We ran ωB97M-V//r2SCAN+rVV10 on WCl₅ on α-cristobalite SiO₂(101) with 4.9 single silanols per nm² (0.61 intact molecules per nm²) (remark: the same calculation in r2SCAN+rVV10 missed its lab check) and found that its adsorption energy (negative if bound) is -1.12 eV.